{"formula": "D022 tantalum trialuminide", "measured": "resistivity 141.9 μΩ cm", "xc": "DFT (r2SCAN)", "phonon-limited resistivity at 300 K [μΩ cm]": 23.4}
{"formula": "rhombohedral MoWTiC3", "sg": "No. 160", "xc": "DFT (PBEsol)", "phonon-limited resistivity at 300 K [μΩ cm]": 32.1}
{"formula": "rhombohedral Y2AsS", "sg": "No. 166", "xc": "DFT (r2SCAN)", "phonon-limited resistivity at 300 K [μΩ cm]": 18.0}
{"formula": "tetragonal Al2GaZr", "sg": "No. 139", "xc": "DFT (r2SCAN)", "phonon-limited resistivity at 300 K [μΩ cm]": 11.3}
{"formula": "tetragonal RhNiAs", "sg": "No. 129", "xc": "DFT (r2SCAN)", "phonon-limited resistivity at 300 K [μΩ cm]": 13.2}
{"formula": "orthorhombic RuCe2CN2", "sg": "No. 71", "xc": "DFT (r2SCAN)", "phonon-limited resistivity at 300 K [μΩ cm]": 23.2}
{"formula": "tetragonal Mg2BaGeSi", "sg": "No. 107", "xc": "DFT (r2SCAN)", "phonon-limited resistivity at 300 K [μΩ cm]": 66.5}
{"formula": "tetragonal AgNaSb", "sg": "No. 129", "xc": "DFT (PBEsol)", "phonon-limited resistivity at 300 K [μΩ cm]": 23.9}